Computed values

Compound	Space group	Case	Functional	Hill-averaged Poisson ratio	Longitudinal wave speed c_L in a polycrystal [km/s]	Polycrystalline transverse sound velocity [km/s]	Debye characteristic temperature from elastic data [K]
rock-salt BaS	Fm-3m	at 0.5 GPa	GGA-PBEsol	0.271	4.335	2.429	255.2